DFT results

largely disordered AlZr on top of Al₂O₃, interfacial oxygen 4.5 nm⁻²
functional: r²SCAN
remark: a learned potential made the glass; this method failed its lab check
eWF: 3.725 eV

Fe₃Mo on top of Al₂O₃
functional: r²SCAN
remark: a learned potential made the glass; this method failed a lab check: effective work function on HfO₂
eWF: 4.252 eV

crystalline Pd on top of Al₂O₃, interfacial oxygen 4.5 nm⁻²
functional: r²SCAN
remark: a learned potential made the glass; this method failed its lab check
eWF: 6.151 eV

largely disordered PbTi on top of Al₂O₃
functional: r²SCAN
remark: a learned potential made the glass; this method failed its lab check
eWF: 3.766 eV

largely disordered BaMg on amorphous HfO2 with 4.5 O/nm² between them
functional: r²SCAN
remark: a learned potential made the glass; this method failed its lab check
eWF: 3.253 eV

crystalline HfW on top of Al₂O₃, interfacial oxygen 7 nm⁻²
functional: r²SCAN
remark: a learned potential made the glass; this method failed its lab check
eWF: 3.959 eV

largely disordered Pd₃Ba on top of HfO₂, interfacial oxygen 4.5 nm⁻²
functional: r²SCAN
remark: a learned potential made the glass; this method failed its lab check
eWF: 4.697 eV

crystalline IrMo on top of HfSiO₄
functional: r²SCAN
remark: a learned potential made the glass; this method failed its lab check
eWF: 4.734 eV

CaLu on top of HfO₂
functional: r²SCAN
remark: a learned potential made the glass; this method failed a lab check: effective work function on HfO₂
eWF: 3.211 eV

crystalline HfTi on top of Al₂O₃
functional: r²SCAN
remark: a learned potential made the glass; this method failed its lab check
eWF: 3.396 eV

largely disordered IrLa on top of HfSiO₄, interfacial oxygen 2 nm⁻²
functional: r²SCAN
remark: a learned potential made the glass; this method failed its lab check
eWF: 3.708 eV

BaCo on top of SiO₂
functional: r²SCAN
remark: a learned potential made the glass
eWF: 2.719 eV
work function of the metal surface exposed by separating the interface: 2.283 eV
W_sep (unrelaxed): 2.380 J/m²

crystalline Be on top of Al₂O₃
functional: r²SCAN
remark: a learned potential made the glass; this method failed its lab check
eWF: 4.438 eV

crystalline Ag₃Ti on top of ZrO₂, interfacial oxygen 4.5 nm⁻²
functional: r²SCAN
remark: a learned potential made the glass; this method failed its lab check
eWF: 4.136 eV

HfMn on top of Al₂O₃
functional: r²SCAN
remark: a learned potential made the glass; this method failed a lab check: effective work function on HfO₂
eWF: 3.489 eV

crystalline W₃ZrN₄ on top of HfO₂, interfacial oxygen 4.5 nm⁻²
functional: r²SCAN
remark: a learned potential made the glass; this method failed its lab check
eWF: 4.491 eV

crystalline ScVC2 on amorphous HfSiO4 with 2 O/nm² between them
functional: r²SCAN
remark: a learned potential made the glass; this method failed its lab check
eWF: 3.759 eV

PtTa on top of HfO₂
functional: r²SCAN
remark: a learned potential made the glass; this method failed a lab check: effective work function on HfO₂
eWF: 4.027 eV

crystalline Ti₃WC₄ on top of ZrO₂, interfacial oxygen 7 nm⁻²
functional: r²SCAN
remark: a learned potential made the glass; this method failed its lab check
eWF: 4.008 eV

crystalline ZrC on top of Al₂O₃
functional: r²SCAN
remark: a learned potential made the glass; this method failed its lab check
eWF: 4.607 eV

largely disordered AlMg on amorphous ZrO2 with 4.5 O/nm² between them
functional: r²SCAN
remark: a learned potential made the glass; this method failed its lab check
eWF: 3.446 eV

crystalline Mo3TaC4 on amorphous HfO2 with 4.5 O/nm² between them
functional: r²SCAN
remark: a learned potential made the glass; this method failed its lab check
eWF: 4.108 eV

largely disordered PdZr on top of Al₂O₃, interfacial oxygen 7 nm⁻²
functional: r²SCAN
remark: a learned potential made the glass; this method failed its lab check
eWF: 4.026 eV

Ni₃Mo on top of HfO₂
functional: r²SCAN
remark: a learned potential made the glass; this method failed a lab check: effective work function on HfO₂
eWF: 4.280 eV